Simulation summary

r²SCAN-D4//PBE0-D3(BJ) run on gas-phase reaction Ta((CH3)3CN)(N(CH3)2)3 → TaH((CH3)3CN)(N(CH3)2)2 + CH3NCH2 (remark: not checked against measurements) finished: reaction enthalpy at 298 K = 190.1 kJ/mol
ωB97M-V//ωB97X-D3(BJ) run on the gas-phase silylation WF6 + SiH4 → W(SiH3)F5 + HF (remark: not checked against measurements) finished: reaction enthalpy at 298 K = 160.3 kJ/mol, Gibbs energy of reaction at 100 °C and 1 bar = 147.4 kJ/mol, Gibbs energy of reaction at 200 °C and 1 bar = 144.3 kJ/mol, Gibbs energy of reaction at 300 °C and 1 bar = 140.9 kJ/mol, Gibbs energy of reaction at 400 °C and 1 bar = 137.6 kJ/mol
ωB97M(2)//PBE0-D3(BJ) run on gas-phase reaction WCp2H2 + H2 → WCpH3 + CpH (remark: not checked against measurements; far from the other functionals; a ground state's spin is unsure) finished: reaction enthalpy at 298 K = 373.9 kJ/mol
ωB97M(2)//PBE0-D3(BJ) run on the gas-phase reaction Ge(NEtMe)4 + NH3 → Ge(NH2)(NEtMe)3 + HNEtMe (remark: not checked against measurements) finished: reaction enthalpy at 298 K = 9.5 kJ/mol
PW6B95-D3(BJ)//ωB97X-D3(BJ) run on abstraction reaction CuCl(g) + SiH₃(g) → Cu(g) + SiH₃Cl(g) (remark: the same calculation in ωB97M-V missed its lab check on transition metals' reaction enthalpies) finished: reaction enthalpy at 298 K = -99.1 kJ/mol
ωB97M(2)//PBE0-D3(BJ) run on gas-phase reaction TaF5 + SiH4 → TaHF4 + SiH3F (remark: not checked against measurements) finished: reaction enthalpy at 298 K = 49.6 kJ/mol
PBE0-D3(BJ) run on gas-phase reaction WOBr4 → WBr4 + O (remark: not checked against measurements) finished: reaction enthalpy at 298 K = 551.4 kJ/mol, reaction entropy at 298 K and 1 bar = 147 J/(mol K)
PW6B95-D3(BJ)//ωB97X-D3(BJ) run on formation of Ta(SiF₃)F₄ from TaF₅ and SiF₂ via gas-phase insertion (remark: the same calculation in ωB97M-V missed its lab check on transition metals' reaction enthalpies) finished: reaction enthalpy at 298 K = -95.3 kJ/mol
ωB97M-V//ωB97X-D3(BJ) run on gas-phase protolysis Ir(acac)(CO)2 + N2H4 → Ir(NH2NH)(CO)2 + Hacac, Hacac: acetylacetone (enol), acac: acetylacetonate (remark: this method missed its lab check on transition metals' reaction enthalpies) finished: reaction enthalpy at 298 K = 76.5 kJ/mol, Gibbs energy of reaction at 100 °C and 1 bar = 65.6 kJ/mol, Gibbs energy of reaction at 200 °C and 1 bar = 62.1 kJ/mol, Gibbs energy of reaction at 300 °C and 1 bar = 58.6 kJ/mol, Gibbs energy of reaction at 400 °C and 1 bar = 54.9 kJ/mol
r²SCAN-D4//PBE0-D3(BJ) run on the gas-phase reaction BiH2(OEt) → BiH2(OH) + C2H4 (remark: not checked against measurements) finished: reaction enthalpy at 298 K = 69.1 kJ/mol
RPBE//PBE0-D3(BJ) run on gas-phase reaction Al(C2H5)Cl2 → AlCl2 + C2H5 (remark: not checked against measurements) finished: reaction enthalpy at 298 K = 277.4 kJ/mol
ωB97M-V//PBE0-D3(BJ) run on gas-phase reaction IrI3 + H2 → IrHI2 + HI (remark: not checked against measurements; a ground state's spin is unsure) finished: reaction enthalpy at 298 K = 16.5 kJ/mol, Gibbs energy of reaction at 298 K and 1 bar = 8 kJ/mol, Gibbs energy of reaction at 500 K and 1 bar = 2 kJ/mol, Gibbs energy of reaction at 700 K and 1 bar = -4 kJ/mol
PBE0-D3(BJ)//ωB97X-D3(BJ) run on the gas-phase protolysis Al(CH3CH(CH3)O)(CH3)2 + HCOOH → Al(HCOO)(CH3)2 + CH3CH(CH3)OH finished: reaction enthalpy at 298 K = -66.6 kJ/mol
r²SCAN-D4//PBE0-D3(BJ) run on gas-phase reaction Si(NEtMe)4 → SiH(NEtMe)3 + MeN=CHMe (remark: not checked against measurements) finished: reaction enthalpy at 298 K = 145.8 kJ/mol
CCSD(T)//PBE0-D3(BJ) run on gas-phase reaction LaF3 + H2O → LaF2(OH) + HF (remark: not checked against measurements) finished: reaction enthalpy at 298 K = 55.7 kJ/mol
ωB97M(2)//PBE0-D3(BJ) run on gas-phase reaction cod → cyclo[CCH2CH2CHCHCH2CH2CH] + H, cod: 1,5-cyclooctadiene (remark: not checked against measurements) finished: reaction enthalpy at 298 K = 438.9 kJ/mol
ωB97M(2)//PBE0-D3(BJ) run on gas-phase reaction BH2(OiPr) → BH2(OH) + propene (remark: not checked against measurements) finished: reaction enthalpy at 298 K = 71.5 kJ/mol
PBE0-D3(BJ) run on gas-phase reaction TaF4(NEt2) → TaHF4 + EtN=CHMe (remark: not checked against measurements) finished: reaction enthalpy at 298 K = 204.3 kJ/mol, reaction entropy at 298 K and 1 bar = 184 J/(mol K)
CCSD(T)//PBE0-D3(BJ) run on gas-phase reaction ScF3 + H2O → ScF2(OH) + HF (remark: not checked against measurements) finished: reaction enthalpy at 298 K = 44.7 kJ/mol
PW6B95-D3(BJ)//ωB97X-D3(BJ) run on exchange reaction Ni(CH₂CHCH₂)₂(g) + Al(CH₃)₃(g) → Ni(CH₂CHCH₂)(CH₃)(g) + Al(CH₂CHCH₂)(CH₃)₂(g) (remark: not checked against measurements) finished: reaction enthalpy at 298 K = 136.0 kJ/mol
ωB97M-V//ωB97X-D3(BJ) run on vapor-phase oxidative addition reaction between Ir(acac)(CO) and SiH₂Cl₂ yielding Ir(SiH₂Cl)(acac)Cl(CO), acac: acetylacetonate (remark: this method missed its lab check on transition metals' reaction enthalpies) finished: reaction enthalpy at 298 K = -193.4 kJ/mol, Gibbs energy of reaction at 100 °C and 1 bar = -127.5 kJ/mol, Gibbs energy of reaction at 200 °C and 1 bar = -108.9 kJ/mol, Gibbs energy of reaction at 300 °C and 1 bar = -90.4 kJ/mol, Gibbs energy of reaction at 400 °C and 1 bar = -72.0 kJ/mol
PW6B95-D3(BJ)//ωB97X-D3(BJ) run on the gas-phase reaction HfCp2Cl2 + cyclo[OSiH2OSiH2] → Hf(OSiH2OSiH2Cl)Cp2Cl, second reactant: a molecular model of a siloxane ring of two Si; surface modeled: silica (remark: not checked against measurements) finished: reaction enthalpy at 298 K = -116.3 kJ/mol
PBE0-D3(BJ) run on gas-phase reaction AlH(CH3)I → Al(CH3)I + H (remark: not checked against measurements) finished: reaction enthalpy at 298 K = 324.6 kJ/mol, reaction entropy at 298 K and 1 bar = 105 J/(mol K)
CCSD(T)//ωB97X-D3(BJ) run on addition MoO₂Cl₂(g) + NH₃(g) → MoO(NH₂)(OH)Cl₂(g) (remark: not checked against measurements) finished: reaction enthalpy at 298 K = 36.1 kJ/mol
rev-vdW-DF2//PBE0-D3(BJ) run on gas-phase reaction Al(CH3)I2 → AlI2 + CH3 (remark: not checked against measurements) finished: reaction enthalpy at 298 K = 311.7 kJ/mol
CCSD(T)//PBE0-D3(BJ) run on gas-phase reaction Hf(vinyl)Cl3 → HfHCl3 + C2H2 (remark: not checked against measurements) finished: reaction enthalpy at 298 K = 187.2 kJ/mol
rev-vdW-DF2//PBE0-D3(BJ) run on gas-phase reaction Al(acac)(CH3)2 → Al(acac)(CH3) + CH3, acac: acetylacetonate (remark: not checked against measurements) finished: reaction enthalpy at 298 K = 320.6 kJ/mol
r²SCAN-D4//ωB97X-D3(BJ) run on formation of In(SiH₂F)F₂ from InF₃ and SiH₂ via gas-phase insertion finished: reaction enthalpy at 298 K = -379.5 kJ/mol
PBE0-D3(BJ)//ωB97X-D3(BJ) run on the gas-phase ligand exchange Ga(CH3)3 + SiH2Cl2 → GaH(CH3)2 + SiHCl2CH3 (remark: not checked against measurements) finished: reaction enthalpy at 298 K = -28.1 kJ/mol
PBE0-D3(BJ) run on gas-phase reaction TiH4 + H2O → TiH3(OH) + H2 (remark: not checked against measurements) finished: reaction enthalpy at 298 K = -192.9 kJ/mol, reaction entropy at 298 K and 1 bar = 3 J/(mol K)
r²SCAN+rVV10//PBE0-D3(BJ) run on gas-phase reaction Hf(N(CH3)2)4 → HfH(N(CH3)2)3 + CH3NCH2 (remark: not checked against measurements) finished: reaction enthalpy at 298 K = 194.2 kJ/mol
r²SCAN-D4//ωB97X-D3(BJ) run on abstraction reaction MoBr₄ + SiH₃ → MoBr₃ + SiH₃Br in the gas phase (remark: the same calculation in ωB97M-V missed its lab check on transition metals' reaction enthalpies) finished: reaction enthalpy at 298 K = -78.6 kJ/mol